vdW-DF-cx gives a neutral P vacancy (site 3 of 4) in TaWMo4P6 (Pmm2) (24-atom cell, from the pure elements) (remark: doubtful: it includes the strain energy of another functional's geometry) an E_form of 3.5 eV.